Simulation summary

| formula | system | method | remark | nuclear quadrupole coupling constant C_Q of ¹⁷O [MHz] | quadrupolar asymmetry |
|---|---|---|---|---|---|
| amorphous multicomponent oxide with In, Ga and Zn cations in a mole ratio of 1:1:2 | O atom (bonded to 2 Ga and 1 Zn; 3.74 Å from the defect) at interstitial H (charge -1; as H on metal; nearest metals Ga at 1.6 Å, In at 2.2 Å, Zn at 2.6 Å, Zn at 2.7 Å and Ga at 3.6 Å) | r2SCAN | such values missed their lab check; a learned potential made the glass; usually not the lowest form at this charge; includes a lasting rearrangement of the glass | 4.09 | 0.26 |